FeCoAu4 in Pm | GGA-PBEsol | volume 15 Å³ per atom